Simulation summary

Formula  Space group  Theory  Remark  E_mix (ref. La2Sc2BiSb and La2Zr2BiSb, both I4mm) [meV/atom]
La4Zr3ScBi2Sb2  C2  r2SCAN  doubtful: the cell and its end members may not have kept one structure  16.26
Bi2Sc3ZrLa4Sb2  C2, #5  PET-OMat-S (machine-learned potential)  doubtful: the cell and its end members may not have kept one structure  9.339